When Gd-substituted wurtzite AlN (33.3% cation-site substitution) ((0001) film at +3% biaxial strain, one quasi-random Al32Gd16N48 cell, uniform polarization reversal through the layered hexagonal structure) is calculated with DFT (r2SCAN), the spontaneous polarization (half the charge switched along c) is 92.8 μC/cm². When B-substituted wurtzite GaN (2.08% cation-site substitution) (stress-free, one quasi-random Ga47BN48 cell, uniform polarization reversal through the layered hexagonal structure) is calculated with r²SCAN+rVV10, the spontaneous polarization (half the charge switched along c) is 135.3 μC/cm², the mean travel of the anions relative to the cations is 1.271 Å and the effective charge of an anion over its travel is -2.97 e. We ran DFT (PBEsol) on P6_3mc AlN ((0001) film at +2% biaxial strain, uniform polarization reversal through the layered hexagonal structure) and found that its spontaneous polarization (half the charge switched along c) is 124.0 μC/cm². We ran DFT (r2SCAN) on Ga-substituted wurtzite Al0.67Sc0.33N (8.33% cation-site substitution) ((0001) film at +2% biaxial strain, one quasi-random Al28Sc16Ga4N48 cell, uniform polarization reversal through the layered hexagonal structure) and found that its spontaneous polarization (half the charge switched along c) is 98.3 μC/cm². We ran DFT (r2SCAN) on Sc-substituted wurtzite GaN (45.8% cation-site substitution) (stress-free, one quasi-random Ga26Sc22N48 cell, uniform polarization reversal through the layered hexagonal structure) and found that its spontaneous polarization (half the charge switched along c) is 108.4 μC/cm². When Sc-doped wurtzite GaN with Sc on 50% of cation sites, filling adjacent (0001) planes one after another (stress-free, Ga24Sc24N48 cell, uniform polarization reversal through the layered hexagonal structure) is calculated with r²SCAN+rVV10, the spontaneous polarization (half the charge switched along c) is 114.5 μC/cm², the mean travel of the anions relative to the cations is 1.238 Å and the effective charge of an anion over its travel is -2.95 e. When w-AlN:(Mg,O) with Mg substituting 2.08% of cations and O substituting 2.08% of anions (stress-free, one quasi-random Al47MgN47O cell, uniform polarization reversal through the layered hexagonal structure) is calculated with DFT (PBEsol), the spontaneous polarization (half the charge switched along c) is 132.1 μC/cm². We ran DFT-LDA on Y-substituted wurtzite AlN (41.7% cation-site substitution) (stress-free, one quasi-random Al28Y20N48 cell, uniform polarization reversal through the layered hexagonal structure) and found that its spontaneous polarization (half the charge switched along c) is 98.1 μC/cm². We ran DFT-LDA on w-Zn0.67Mg0.33O with 12.5% Ga and 6.25% compensating vacancies on the cation sublattice (stress-free, one quasi-random Zn23Mg16Ga6O48 cell, uniform polarization reversal through the layered hexagonal structure) and found that its spontaneous polarization (half the charge switched along c) is 75.3 μC/cm². We ran DFT (PBEsol) on wurtzite-structure GaN with 6.25% anion-site occupancy by oxygen and 2.08% charge-compensating metal-site vacancies (stress-free, Ga47N45O3 cell, uniform polarization reversal through the layered hexagonal structure) and found that its spontaneous polarization (half the charge switched along c) is 129.5 μC/cm². We ran r²SCAN+rVV10 on Y-substituted wurtzite Al0.67Sc0.33N (8.33% cation-site substitution) ((0001) film at -3% biaxial strain, one quasi-random Al28Sc16Y4N48 cell, uniform polarization reversal through the layered hexagonal structure) and found that its spontaneous polarization (half the charge switched along c) is 120.8 μC/cm², its mean travel of the anions relative to the cations is 1.214 Å and its effective charge of an anion over its travel is -2.92 e. We ran DFT-LDA on Mg-substituted wurtzite ZnO (58.3% cation-site substitution) (stress-free, one quasi-random Mg28Zn20O48 cell, uniform polarization reversal through the layered hexagonal structure) and found that its spontaneous polarization (half the charge switched along c) is 81.3 μC/cm². We ran r²SCAN+rVV10 on B-doped wurtzite AlN (16.7% of cations replaced), dopants in full columns along [0001] (stress-free, Al40B8N48 cell, uniform polarization reversal through the layered hexagonal structure) and found that its spontaneous polarization (half the charge switched along c) is 141.1 μC/cm², its mean travel of the anions relative to the cations is 1.128 Å and its effective charge of an anion over its travel is -2.98 e. We ran DFT-LDA on w-Al0.67Sc0.33N:(Mg,O) with Mg substituting 4.17% of cations and O substituting 4.17% of anions (stress-free, one quasi-random Al30Sc16Mg2N46O2 cell, uniform polarization reversal through the layered hexagonal structure) and found that its spontaneous polarization (half the charge switched along c) is 100.6 μC/cm². We ran DFT (PBEsol) on Sc-substituted wurtzite AlN (8.33% cation-site substitution) ((0001) film at +2% biaxial strain, one quasi-random Al44Sc4N48 cell, uniform polarization reversal through the layered hexagonal structure) and found that its spontaneous polarization (half the charge switched along c) is 117.3 μC/cm². We ran DFT (PBEsol) on Ga-substituted wurtzite Al0.67Sc0.33N (50% cation-site substitution) (stress-free, one quasi-random Ga24Sc16Al8N48 cell, uniform polarization reversal through the layered hexagonal structure) and found that its spontaneous polarization (half the charge switched along c) is 116.1 μC/cm². When Sc-substituted wurtzite GaN (16.7% cation-site substitution) ((0001) film at 0% biaxial strain, one quasi-random Ga40Sc8N48 cell, uniform polarization reversal through the layered hexagonal structure) is calculated with DFT (r2SCAN), the spontaneous polarization (half the charge switched along c) is 125.7 μC/cm². We ran DFT (r2SCAN) on Y-substituted wurtzite GaN (33.3% cation-site substitution) ((0001) film at -2% biaxial strain, one quasi-random Ga32Y16N48 cell, uniform polarization reversal through the layered hexagonal structure) and found that its spontaneous polarization (half the charge switched along c) is 116.5 μC/cm². We ran DFT (r2SCAN) on Sc-substituted wurtzite GaN (41.7% cation-site substitution) ((0001) film at -3% biaxial strain, one quasi-random Ga28Sc20N48 cell, uniform polarization reversal through the layered hexagonal structure) and found that its spontaneous polarization (half the charge switched along c) is 127.1 μC/cm². When B-substituted wurtzite Al0.67Sc0.33N (16.7% cation-site substitution) ((0001) film at -1% biaxial strain, one quasi-random Al24Sc16B8N48 cell, uniform polarization reversal through the layered hexagonal structure) is calculated with DFT (PBEsol), the spontaneous polarization (half the charge switched along c) is 105.7 μC/cm². When P6_3mc ZnO ((0001) film at 0% biaxial strain, uniform polarization reversal through the layered hexagonal structure) is calculated with DFT (r2SCAN), the spontaneous polarization (half the charge switched along c) is 84.9 μC/cm². When wurtzite ZnO with Mg on 50% of the cation sites ((0001) film at -3% biaxial strain, one quasi-random Zn24Mg24O48 cell, uniform polarization reversal through the layered hexagonal structure) is calculated with DFT (PBEsol), the spontaneous polarization (half the charge switched along c) is 93.9 μC/cm². When Ga-substituted wurtzite Al0.75Sc0.25N (8.33% cation-site substitution) ((0001) film at -3% biaxial strain, one quasi-random Al32Sc12Ga4N48 cell, uniform polarization reversal through the layered hexagonal structure) is calculated with DFT (PBEsol), the spontaneous polarization (half the charge switched along c) is 134.5 μC/cm². When B-substituted wurtzite AlN (8.33% cation-site substitution) ((0001) film at -2% biaxial strain, one quasi-random Al44B4N48 cell, uniform polarization reversal through the layered hexagonal structure) is calculated with DFT-LDA, the spontaneous polarization (half the charge switched along c) is 150.1 μC/cm².